Simulation summary

Within GGA-PBE, rhombohedral tetraaluminium tricarbide (+1.5% biaxial strain in the (0001) plane) (remark: doubtful) is found to have a mean electron mass of 0.35 m_e.
S6Sn2Zr (P-3m1) (on the lattice of Sn2PtS6) was studied in RPBE, where its mean electron mass equals 0.58 m_e.
Within GGA-PBEsol, O2SeSr3 (P-3m1) is found to have a mean electron mass of 0.44 m_e.
Ta3NbO10 (Pmm2) (+1% biaxial strain in the (100) plane) was studied in GGA-PBE, where its mean electron mass equals 0.59 m_e.
Within optB86b-vdW, HgS2Se2SiZn (P-4) (-3% biaxial strain in the (110) plane) is found to have a mean electron mass of 0.17 m_e.
Cl3K2Na (I4/mmm) was studied in vdW-DF-cx, where its mean electron mass equals 0.46 m_e.
Within GGA-PBEsol, CdMgO4Zn2 (P3m1) (+1.5% uniaxial strain along [11-20]) is found to have a mean electron mass of 0.14 m_e.
Within PBEsol+U, Pb2SnTiO6 (R3m) is found to have a mean electron mass of 0.42 m_e.
CrFeCl3Br3 (R3) was studied in LDA, where its mean electron mass equals 2.71 m_e.
rock-salt strontium monoselenide (Fm-3m) (+3% biaxial strain in the (001) plane, other dimensions held) was studied in GLLB-SC (remark: doubtful), where its mean electron mass equals 0.43 m_e.
Ba2Bi2LiNa (P-62m) was studied in GGA-PBE, where its mean electron mass equals 0.07 m_e.
Within r2SCAN+D3(BJ), AlCu2InO4 (P-3m1) is found to have a mean electron mass of 0.56 m_e.
Within PBE+D3(BJ), zinc metagermanate (ZnGeO3) (C2/c) (+3.6% uniaxial strain along [001]) is found to have a mean electron mass of 0.30 m_e.
Within PBE+D3(BJ), Hf4SSe7 (Cm) (+2.4% biaxial strain in the (100) plane, other dimensions held) (remark: doubtful) is found to have a mean electron mass of 0.54 m_e.
In2GaAlO6 (P-6m2) was studied in r²SCAN, where its mean electron mass equals 0.26 m_e.
wurtzite-derived magnesium germanium nitride (+1% uniaxial strain along [010]) was studied in GGA-PBE, where its mean electron mass equals 0.25 m_e.